Simulation summary

With r2SCAN, we obtain for Ba2SnGe5 (space group Amm2) (remark: doubtful: it includes the strain energy of another functional's geometry) an energy of mixing from BaSn3 and BaGe3 in the P63/mmc structure of 19.36 meV/atom.